Simulation summary

## fluorinated m-HfO2(-111) slab with 18.3 F atoms per nm² of surface, surface Hf atom (bonded to 5 F and 2 O, and to O of the adsorbate; 1.0 Å below the adsorbate-free surface's top heavy atom) beside intact adsorbed SiMe3(OMe), coverage = 0.76/nm2
r2SCAN+rVV10 results
remark: the surface is metastable, as it has a lower form; a bond of the surface opens
distance from Hf to its nearest bonded F neighbour: 1.97 angstrom
longest Hf–F bond length: 2.24 angstrom
distance from Hf to its nearest bonded O neighbour: 2.21 angstrom
longest Hf–O bond length: 2.47 angstrom
distance from surface Hf to the bonded O atom of the adsorbate: 2.15 angstrom